DFT results

[r2SCAN+rVV10] AgCs2S6U2 (C2/m): size of the spin moment per uranium atom with spin-orbit interaction included = 1.42 Bohr magnetons, total spin magnetic moment with spin-orbit coupling = 2.78 μB per formula unit
[r2SCAN+rVV10] layered double perovskite Cl12Cs4CuSb2: size of the spin moment per copper atom with spin-orbit interaction included = 0.42 Bohr magnetons
[DFT (r2SCAN)] L12 Pd3Pu: size of the spin moment per plutonium atom with spin-orbit interaction included = 4.34 Bohr magnetons
[DFT (r2SCAN)] Ga2IrNiRh4 (P4/mmm): size of the spin moment per nickel atom with spin-orbit interaction included = 0.82 Bohr magnetons, size of the spin moment per rhodium atom with spin-orbit interaction included = 0.16 Bohr magnetons